## Mg-doped monoclinic Hf0.5Zr0.5O2 (P21/c) with Mg on 6.25% of cation sites and charge-compensating vacancies on 3.12% of O sites, Hf15Zr15Mg2O62 SQS supercell, one configuration, matched to the polar phase's (111) plane at +2% biaxial strain, own lowest-energy orientation
r2SCAN+rVV10 results
average Born effective charge of Mg: 2.28 e
average Born effective charge of Hf: 5.13 e
average Born effective charge of Zr: 5.21 e
average Born effective charge of O: -2.58 e